With r²SCAN, we obtain for a freestanding sheet of indium(III) chloride an IP of 8.56 eV. Calculations on a freestanding sheet of WMoS₃Se (uniaxially strained in-plane by +1%, normal to a shortest lattice vector) with mTASK (remark: doubtful) yield an IP of 5.88 eV. With HSE06, we obtain for a freestanding sheet of SnSeTe an IP of 5.69 eV. Calculations on a freestanding sheet of hafnium disulfide with MS2 yield an IP of 6.67 eV. Calculations on a freestanding sheet of Ga₂Si₂P₃Br₃ with r²SCAN (remark: doubtful) yield an IP of 6.18 eV. Calculations on a freestanding sheet of ordered InTe₀.₅Se₀.₅ with HLE17 (remark: doubtful) yield an IP of 7.21 eV. Calculations on a freestanding sheet of Mo₂S₂SeTe (under an in-plane biaxial strain of +0.8%) with HSE12s (remark: doubtful) yield an IP of 6.11 eV. Calculations on a freestanding sheet of bismuth oxyiodide with LDA yield an IP of 6.43 eV. With PBEsol, we obtain for a freestanding sheet of InGaSSe (under an in-plane biaxial strain of +1.5%) an IP of 5.50 eV. With WC, we obtain for a freestanding sheet of CdSnSeTe (under an in-plane biaxial strain of +2%) (remark: doubtful) an IP of 5.20 eV. Calculations on a freestanding sheet of ordered GaTe₀.₅Se₀.₅ with HSE06 (remark: doubtful) yield an IP of 5.96 eV. With HSEsol, we obtain for a freestanding sheet of aluminum oxychloride (lattice fixed to that of VOCl) an IP of 9.15 eV. Calculations on a freestanding sheet of WSeTe with LDA (remark: doubtful) yield an IP of 4.88 eV. With LDA, we obtain for a freestanding sheet of Ga₄TeSeS₂ (+0.75% uniaxial strain along the shortest lattice vector) (remark: doubtful) an IP of 5.82 eV. Calculations on a freestanding sheet of indium monoselenide (ε = +1.6% along the shortest lattice translation, zero transverse strain) with PBE0@PBE yield an IP of 6.69 eV. Calculations on a sheet of As5P (+1.5% biaxial strain in its plane) with HSE06 (remark: doubtful: the k-points may have missed a band edge, or a crossing of bands) yield an IP of 4.54 eV. Calculations on a freestanding sheet of cadmium bromide with LDA yield an IP of 7.26 eV. Calculations on a freestanding sheet of PbFI with HSE03 yield an IP of 7.08 eV. With PBEsol, we obtain for a freestanding sheet of yttrium iodide an IP of 5.78 eV. Calculations on a sheet of Sn2GeSe6 (+1% biaxial strain in its plane) with r²SCAN yield an IP of 6.27 eV. Calculations on a freestanding sheet of W₂MoS₆ with HSE06 yield an IP of 6.20 eV. With PBEsol, we obtain for a freestanding sheet of cadmium iodide an IP of 6.29 eV. With HSE06, we obtain for a freestanding sheet of ScAlCl₆ (under an in-plane biaxial strain of +3%) an IP of 9.11 eV. Calculations on a sheet of Sn4Se3Te with PBEsol yield an IP of 4.07 eV.